- the reaction SiH2I2* → SiHI2* + H* on Si-terminated TaSi2(10-12) precovered with 15.7 F per nm², 1.53 nm² cell: r2SCAN+rVV10//rev-vdW-DF2 (remark: the same calculation in rev-vdW-DF2 missed its lab check on clean surfaces' barriers; the layer has a lower arrangement that the search missed; the surface itself rearranges; the layer rearranges into a lower form than its reference; the search may have missed a lower arrangement of the layer; may include a further rebuilding of the surface; it binds differently on the clean surface; the clean surface's value is doubtful) ΔΔE_TS (covered − clean, each vs. gas phase) 1.78 eV